Simulation summary

Compound; Space group; System; Method; Remark; Result
BeGaAsTe; P1; gap: HSE06, wavelength: 589, thickness: 500; r²SCAN with independent particles and HSE06's gap, where absorption reaches 1 per μm; by direct transitions alone, 0.34 eV above the indirect gap; photon energy at which absorption reaches 1 per μm 2.48 eV
Sc5Pb3C; P63/mcm; -; PBE; -; energy of formation -0.52 eV per atom